hydroxylated (001) face of monoclinic-phase HfO2 bearing 7.6 bridging OH groups per square nanometer, surface Hf atom (bonded to 6 O, and to N of the adsorbate; 1.0 Å below the adsorbate-free surface's top heavy atom; one of 2 alike) beside the adsorbed product of the step O-H* + ZrCp(NMe2)3 → O-Zr(C5H5)(NMe2)2* + HNMe2, areal coverage of 0.95 per square nanometer | PBEsol ΔSCF on r2SCAN+rVV10 geometries (remark: its lab check passed, but had no case like this; the product may have lower forms; less sure for a transition metal in a compound) | binding energy offset of the hafnium 4f7/2 photoemission peak from the substrate's own peak 0.08 eV